Formula & Case & Method & Remark & Adsorption energy for molecular (undissociated) adsorption, negative if favourable [eV] \\
\hline
amorphous SiO2 with 4.1 OH per nm² & WF6 adsorbed on a full inhibitor layer of acetic acid (bound by AcOH + OH* → C2H3O2* + H2O; 3.4 per nm²), less one molecule per cell,, 1.45 nm² cell & HSE06-D3(BJ)//r²SCAN+rVV10 & not checked against measurements; one patch of a glass that a learned potential made; the slab has a lower form & -0.42 \\
clean W(110) surface & H2O adsorbed on a full inhibitor layer of pyridine (bound by pyridine → C5H4N* + ½ H2; 4.7 per nm²), 1.48 nm² surface unit cell & r²SCAN+rVV10 & this method missed its lab check on layers' densities and losses & -0.36 \\